Simulation summary

With transition-state theory on rev-vdW-DF2//r²SCAN+rVV10 (no better than guessing on published processes), we obtain for the initial uptake of pentakis(dimethylamido)tantalum with no inhibitor on pristine Cu(111) compared to a-SiO2 with a surface OH density of 4.1 per nm² (under 10 Pa of precursor) (remark: this method missed its lab check on sticking probabilities; first steps on ideal surfaces, not a film's selectivity; one patch of a glass that a learned potential made; the slab has a lower form; this approach missed its lab check on selectivity; uptake on Cu(111) may be too high) a log10 of the uptake rate on Cu(111) over that on SiO2 (150 °C) of -0.9, a log10 of the uptake rate on Cu(111) over that on SiO2 (250 °C) of -1.8 and a log10 of the uptake rate on Cu(111) over that on SiO2 (350 °C) of -2.3.